crystal & method & remark & result \\
\hline
PtCoO₂(11-20) on top of TaP(101) & r2SCAN+rVV10 & - & ideal work of separation (W_sep) 2.76 J m⁻²; d_min (film–substrate) 2.01 Å; contact potential difference V_CPD 0.20 eV \\
La₂BiO₂(101) on top of NbSb₂(001) & r2SCAN+rVV10 & - & ideal work of separation (W_sep) 1.40 J m⁻²; d_min (film–substrate) 1.98 Å; contact potential difference V_CPD -0.50 eV \\
LiB₃O₅(100) on top of RbLaS₂(10-14) & r2SCAN+rVV10 & - & ideal work of separation (W_sep) 0.35 J m⁻²; d_min (film–substrate) 2.01 Å; interfacial dipole 0.67 eV \\
K(110) on top of Nb₂₁S₈(110) & r2SCAN+rVV10 & - & ideal work of separation (W_sep) 0.79 J m⁻²; d_min (film–substrate) 3.01 Å; contact potential difference V_CPD -1.31 eV \\
TiB₂(10-12) on top of Ag₂BaGeS₄(001) & r2SCAN+rVV10 & this method failed a lab check: work of separation & ideal work of separation (W_sep) 2.32 J m⁻² \\
Tl(0001)/Ta₂O₅(100) interface & r2SCAN+rVV10 & this method failed a lab check: a work of adhesion's change between two substrates & separation work 0.47 J m⁻²; work of adhesion (lesser of the work of separation and twice the metal surface energy) 0.47 J m⁻²; wetting angle θ 89 degrees \\
HfSe₂(0001) on top of rhombohedral MoS₂(0001) & r2SCAN+rVV10 & - & ideal work of separation (W_sep) 0.30 J m⁻²; d_min (film–substrate) 3.45 Å; interfacial dipole 0.00 eV \\
TaIr₃(110) on top of HfRu(110) & r2SCAN+rVV10 & - & ideal work of separation (W_sep) 5.19 J m⁻²; d_min (film–substrate) 2.56 Å; contact potential difference V_CPD 0.06 eV \\
ZnAs(100) on top of Si₂CN₄(100) & r2SCAN+rVV10 & - & ideal work of separation (W_sep) 0.53 J m⁻²; d_min (film–substrate) 1.92 Å; interfacial dipole -0.05 eV \\
YGe(010) on top of AgCu₂PS₄(010) & r2SCAN+rVV10 & this method failed a lab check: work of separation & ideal work of separation (W_sep) 1.90 J m⁻² \\
In(101)/TaSi₂(10−11) interface & r2SCAN+rVV10 & - & separation work 1.71 J m⁻²; work of adhesion (lesser of the work of separation and twice the metal surface energy) 1.03 J m⁻²; wetting angle θ 0 degrees; interfacial distance 1.73 Å \\
VRh₃(110) on top of La₂Si₂O₇(011) & r2SCAN+rVV10 & this method failed a lab check: work of separation & ideal work of separation (W_sep) 1.55 J m⁻² \\
ZnSb₂O₆(100) on top of Ge(100) & r2SCAN+rVV10 & - & ideal work of separation (W_sep) 2.02 J m⁻²; d_min (film–substrate) 1.71 Å; interfacial dipole 2.39 eV \\
Bi₂Te₃(0001) on top of KMgF₃(110) & r2SCAN+rVV10 & - & ideal work of separation (W_sep) 0.23 J m⁻²; d_min (film–substrate) 3.22 Å; interfacial dipole 0.23 eV \\
P-6m2 MoP(10-11) on F-43m BN(110) & r2SCAN+rVV10 & this method failed a lab check: work of separation & ideal work of separation (W_sep) 1.72 J m⁻² \\
R-3m GeSb2Te4(0001) on P21/m ZrSe3(001) & r2SCAN+rVV10 & - & ideal work of separation (W_sep) 0.30 J m⁻²; d_min (film–substrate) 3.81 Å; interfacial dipole -0.12 eV \\
RbErO₂(0001) on top of LaYO₃(110) & r2SCAN+rVV10 & - & ideal work of separation (W_sep) 0.43 J m⁻²; d_min (film–substrate) 2.75 Å; interfacial dipole -1.18 eV \\
BaAg₅(11-21) on top of Ta₅Si₃(101) & r2SCAN+rVV10 & - & ideal work of separation (W_sep) 2.50 J m⁻²; d_min (film–substrate) 2.53 Å; contact potential difference V_CPD -0.92 eV \\
Ir(111)/MgTiO₃(10−14) interface & r2SCAN+rVV10 & this method failed a lab check: a work of adhesion's change between two substrates & separation work 1.25 J m⁻²; work of adhesion (lesser of the work of separation and twice the metal surface energy) 1.25 J m⁻²; wetting angle θ 125 degrees \\
LaH₂(111) on top of TiAl(110) & r2SCAN+rVV10 & - & ideal work of separation (W_sep) 1.73 J m⁻²; d_min (film–substrate) 1.87 Å; contact potential difference V_CPD -1.54 eV \\
Na₂Se(111) on top of CdSiAs₂(110) & r2SCAN+rVV10 & - & ideal work of separation (W_sep) 0.28 J m⁻²; d_min (film–substrate) 2.80 Å; interfacial dipole -1.18 eV \\
CaMg₂N₂(0001) on top of InGaSb₂(112) [zincblende (110)] & r2SCAN+rVV10 & - & ideal work of separation (W_sep) 0.52 J m⁻²; d_min (film–substrate) 2.19 Å; interfacial dipole -0.94 eV \\
P42/mnm RuO2(100) on Pnma YF3(010) & r2SCAN+rVV10 & this method failed a lab check: work of separation & ideal work of separation (W_sep) 1.65 J m⁻² \\
BaMoO₄(101) on top of CaGe₂O₅(10-1) & r2SCAN+rVV10 & - & ideal work of separation (W_sep) 1.09 J m⁻²; d_min (film–substrate) 2.29 Å; interfacial dipole -1.52 eV \\